Formula & Symmetry & System & Method & Result & observed \\
\hline
L10 NiFe & No. 123 & - & PBE & density of states within about 0.2 eV of the Fermi level 0.632 states/eV per atom; mean Fermi velocity 4.603 10⁵ m/s; spin polarisation near the Fermi level -45.12 %; largest spin moment on one atom 2.649 μB & Fe0.5Ni0.5 (alloy, Fm-3m): ordered moment 2.6 μB (for Fe, neutron diffraction and magnetometry) \\
TiSiC2 & No. 156 & - & HSE06+D3(BJ) & calculated smallest direct gap 1.970 eV & - \\
GaNbS4 & No. 10 & biaxially strained by -1% in the (100) plane & PBE+D3(BJ) & energy relative to the unstrained cell 2.293 meV/atom; mean in-plane stress, positive in tension -1.677 GPa & - \\
BaSrZr2O6 & No. 225 & at 16 gigapascals & rigid-ion Morse (force field) & volume 13.6 Å³/atom & - \\